First-principles data

When H substituting for O in Sr4Bi2O (space group P21/m) (1 in 4) is calculated with r2SCAN, the net spin moment of the cell is 0.926 μB and the largest spin moment on one atom is 0.035 μB.

We ran HSE06 on a neutral Mn vacancy in MnPd2Ga (space group P4/mmm) (32-atom cell) and found that its density of states within about 0.4 eV of the Fermi level is 0.264 states/eV per atom, its spin polarisation near the Fermi level is -9.68 %, its net spin moment of the cell is 32.98 μB and its largest spin moment on one atom is 4.432 μB.

We ran MS0 on an Ag2 Si1 Te3(010) slab (space group Cc) (6.6 Å thick film) and found that its electron affinity is 5.1 eV.

We ran PET-OMat-S (machine-learned potential) on Y2ZrIr3 (space group P63/mmc) and found that its lowest optical phonon at the zone centre (negative if imaginary) is 62.11 cm⁻¹.

We ran PBEsol on a Ge1 Ni3 Pd2 Si3(010) slab (space group Amm2) (16.1 Å thick film) and found that its surface energy is 1.8 J/m2.

When the neutral Ir self-interstitial (Ir$_\text{i}$) in Cu3 Ir4 O12 (space group Im$\bar{3}$) (38-atom supercell, elemental reference states) is calculated with PET-OMAD-S (machine-learned potential), the formation energy is 3.4 eV.

We ran PBEsol on a cesium hexachlorostannate(10$\bar{1}$0) slab (space group P$\bar{3}$m1) (18.7 Å thick film) and found that its surface energy is 0.1 J/m2.

We ran HSE06 on an Ir dopant on a Cu site (Ir$_\text{Cu}$) in copper(I) tetracyanoborate (space group P$\bar{4}$3m) (substituted fraction x = 1/4) and found that its computed widest gap near the Fermi level is 3.967 eV and its computed gap between filled and empty levels is 3.967 eV.

When a neutral In monovacancy (V$_\text{In}$) (site 3 of 3) in Al2 In3 N3 P2 (space group Cm) (30-atom supercell) is calculated with r2SCAN, the computed gap between filled and empty levels is 0.062 eV.

When the (110) surface of WIr2In (space group P4/mmm) (4.0 Å film) is calculated with LDA, the work function is 4.7 eV.

We ran r2SCAN on neutral H at an interstitial site (H$_\text{i}$) in Au1 Be12 (space group I4/mmm) (52-atom supercell) and found that its density of states within about 0.4 eV of the Fermi level is 0.213 states/eV per atom.

We ran r2SCAN on NbMoCN (space group P-6m2) and found that its lattice constant a is 2.938 Å and its lattice constant c is 11.48 Å.

We ran HSE12s on Ga1 Se1 Zr3 (space group Cmcm) and found that its density of states within about 0.4 eV of the Fermi level is 0.499 states/eV per atom.

We ran PBEsol on CoPt (space group P-3m1) and found that its lowest optical phonon at the zone centre (negative if imaginary) is 48.57 cm⁻¹.

When a Sb dopant on a W site (Sb$_\text{W}$) (site 1 of 3) in Nb1 Se7 Te1 W3 (space group P3m1) (substituted fraction x = 1/9) is calculated with HSE06+D3(BJ), the density of states within about 0.4 eV of the Fermi level is 0.250 states/eV per atom.

We ran LDA on Be1 Mn5 Te6 (space group Cm) (remark: not the ground state; doubtful: it includes the strain energy of another functional's geometry) and found that its formation energy is 0.4 eV/atom.